Compound	Symmetry	Method	Result
FePd9Cu2	P4/mmm	r²SCAN	mean net atomic charge of Fe from Bader analysis 0.87 e; mean net atomic charge of Pd from Bader analysis -0.16 e; mean net atomic charge of Cu from Bader analysis 0.30 e
RhNiCa₂N₂	Pmmm, #47	r²SCAN	mean net atomic charge of Ca from Bader analysis 1.45 e; mean net atomic charge of Ni from Bader analysis 0.11 e; mean net atomic charge of Rh from Bader analysis -0.16 e; mean net atomic charge of N from Bader analysis -1.42 e
Y2PdZn2	C2/m	r²SCAN	mean net atomic charge of Y from Bader analysis 1.58 e; mean net atomic charge of Pd from Bader analysis -1.44 e; mean net atomic charge of Zn from Bader analysis -0.86 e
Rb2MgZn3F12	R-3m	r²SCAN	mean net atomic charge of Rb from Bader analysis 0.94 e; mean net atomic charge of Mg from Bader analysis 1.79 e; mean net atomic charge of Zn from Bader analysis 1.69 e; mean net atomic charge of F from Bader analysis -0.73 e
Cr₄Cu₃AgO₁₂	Im-3, #204	r²SCAN+U	mean net atomic charge of Ag from Bader analysis 0.81 e; mean net atomic charge of Cu from Bader analysis 1.28 e; mean net atomic charge of Cr from Bader analysis 2.02 e; mean net atomic charge of O from Bader analysis -1.06 e
Sr₈Sb₄OF₂	I4/mmm, #139	r²SCAN+rVV10	mean net atomic charge of Sr from Bader analysis 1.45 e; mean net atomic charge of Sb from Bader analysis -2.05 e; mean net atomic charge of O from Bader analysis -1.54 e; mean net atomic charge of F from Bader analysis -0.91 e
Rb₆AtCl₅	C2/m, #12	r²SCAN+rVV10	mean net atomic charge of Rb from Bader analysis 0.84 e; mean net atomic charge of At from Bader analysis -0.77 e; mean net atomic charge of Cl from Bader analysis -0.86 e
Sc4NiAl12	Im-3m	r²SCAN	mean net atomic charge of Sc from Bader analysis 1.33 e; mean net atomic charge of Ni from Bader analysis -3.37 e; mean net atomic charge of Al from Bader analysis -0.16 e
C₁₆H₁₁NO	P-1, #2	r²SCAN+rVV10	mean net atomic charge of C from Bader analysis 0.07 e; mean net atomic charge of H from Bader analysis 0.12 e; mean net atomic charge of O from Bader analysis -1.16 e; mean net atomic charge of N from Bader analysis -1.29 e
HgPbTl₂Cl₄	C2/m, #12	r²SCAN+rVV10	mean net atomic charge of Tl from Bader analysis 0.71 e; mean net atomic charge of Pb from Bader analysis 1.32 e; mean net atomic charge of Hg from Bader analysis 0.04 e; mean net atomic charge of Cl from Bader analysis -0.70 e
IrFeSrO₆	P312, #149	r²SCAN+U	mean net atomic charge of Sr from Bader analysis 1.71 e; mean net atomic charge of Fe from Bader analysis 1.96 e; mean net atomic charge of Ir from Bader analysis 2.31 e; mean net atomic charge of O from Bader analysis -1.00 e
ZrNbRu2	P4/mmm	r²SCAN	mean net atomic charge of Zr from Bader analysis 1.52 e; mean net atomic charge of Nb from Bader analysis 1.16 e; mean net atomic charge of Ru from Bader analysis -1.34 e
BaHgSnSe4	Ama2	r²SCAN+rVV10	mean net atomic charge of Ba from Bader analysis 1.50 e; mean net atomic charge of Hg from Bader analysis 0.44 e; mean net atomic charge of Sn from Bader analysis 1.29 e; mean net atomic charge of Se from Bader analysis -0.81 e
Sn₂AlBa₂	Ibam, #72	r²SCAN	mean net atomic charge of Ba from Bader analysis 1.23 e; mean net atomic charge of Al from Bader analysis 0.81 e; mean net atomic charge of Sn from Bader analysis -1.63 e
Al₂Ga₉Mg₃	Immm, #71	r²SCAN	mean net atomic charge of Mg from Bader analysis 1.54 e; mean net atomic charge of Ga from Bader analysis -0.69 e; mean net atomic charge of Al from Bader analysis 0.81 e
Na2W2O7	Cmce	r²SCAN	mean net atomic charge of Na from Bader analysis 0.90 e; mean net atomic charge of W from Bader analysis 3.00 e; mean net atomic charge of O from Bader analysis -1.12 e